DFT results

r2SCAN run on MgTiNi2 [P4/mmm] finished: interband ε2 (3 eV) = 15, interband ε2 (5 eV) = 6.1